First-principles data

r2SCAN meta-GGA run on CuBiTe2 in P3m1, temperature: 300 finished: lattice thermal conductivity along c at 300 K by the Boltzmann equation in r2SCAN = 0.96 W/(m K)